orthorhombic lead fluoride, substitutional In on the Pb site, 1 in every 8 substituted | r2SCAN meta-GGA (remark: doubtful: it includes the strain energy of another functional's geometry) | substitution energy 1.22 eV
(010) ScInN₂ surface (No. 12), thickness t = 6.5 Å | DFT (PBEsol) | electron affinity 4.10 eV